Calculated properties

crystal & space group & case & theory & remark & result \\
\hline
strontium palladium telluride SrPdTe & I4$_{1}$md, no. 109 & - & r2SCAN+rVV10 & doubtful: the gap is so narrow that the bands may be inverted & hole effective mass (harmonic mean over directions) 0.400 m0 \\
MgBePbGeP4 & I-4 & - & SG4 & - & hole effective mass (harmonic mean over directions) 0.199 m0; shear modulus (VRH average) 35.29 GPa; Hill-averaged Young's modulus 90.77 GPa; elastic stiffness constant C$_{11}$ 102.9 GPa; elastic stiffness constant C$_{12}$ 54.73 GPa; elastic stiffness constant C$_{13}$ 55.55 GPa \\
RhPoBr & C2/m, no. 12 & - & r2SCAN+D3(BJ) & - & hole effective mass (harmonic mean over directions) 0.766 m0 \\
FrAuI2Cl & I4/mmm & - & DFT (PBEsol) & - & hole effective mass (harmonic mean over directions) 0.158 m0 \\
strontium calcium zinc oxide SrCa$_{3}$Zn$_{4}$O$_{8}$ & Pm, no. 6 & - & DFT (PBEsol) & doubtful & hole effective mass (harmonic mean over directions) 1.314 m0 \\
TiS3 & Cmcm & sheet, 1 layer & revTPSS & doubtful: the gap is so narrow that the bands may be inverted & hole effective mass (harmonic mean over directions) 0.464 m0 \\
Sr2ZnO2I2 & I4/mmm & sheet, 2 layers & r2SCAN+D3(BJ) & - & hole effective mass (harmonic mean over directions) 0.493 m0 \\
Ca2NbN3 & C2/c & - & DFT (r2SCAN) & - & hole effective mass (harmonic mean over directions) 0.587 m0; shear modulus (VRH average) 53.36 GPa; Hill-averaged Young's modulus 140.0 GPa; isotropic Poisson ratio (VRH) 0.312; longitudinal sound speed in the polycrystalline material 7.121 km/s; aggregate shear-wave velocity V$_{S}$ 3.721 km/s \\
Al$_{2}$Si$_{2}$O$_{7}$ & C2/m, no. 12 & - & DFT-LDA & - & hole effective mass (harmonic mean over directions) 2.041 m0 \\
Sb$_{2}$Se$_{2}$S & - & atomically thin sheet & DFT (PBEsol) & doubtful & hole effective mass (harmonic mean over directions) 0.575 m0 \\
Mn2NiO8 & P-3 & - & r2SCAN+rVV10 & - & hole effective mass (harmonic mean over directions) 1.557 m0; maximum atom-resolved spin moment 1.492 Bohr magnetons \\
InGa$_{3}$AlP$_{4}$Sb & Pm, no. 6 & - & DFT (r2SCAN) & doubtful: the gap is so narrow that the bands may be inverted & hole effective mass (harmonic mean over directions) 0.201 m0 \\
SrMg5Se6 & C2/m & - & DFT (r2SCAN) & - & hole effective mass (harmonic mean over directions) 0.421 m0 \\
ZrGeSeTe$_{3}$ & Cmc2$_{1}$, no. 36 & atomically thin sheet, 1L & DFT-LDA & - & hole effective mass (harmonic mean over directions) 0.423 m0 \\
tetragonal PtTl2Cl4Br2 & I4/mmm, tetragonal & - & r2SCAN+SOC & doubtful & hole effective mass (harmonic mean over directions) 1.807 m0 \\
Fr2HgF2Cl2 & I4/mmm & - & DFT (PBEsol) & - & hole effective mass (harmonic mean over directions) 2.039 m0; shear modulus (VRH average) 6.85 GPa; Hill-averaged Young's modulus 18.32 GPa; elastic stiffness constant C$_{11}$ 37.07 GPa; elastic stiffness constant C$_{12}$ 21.99 GPa \\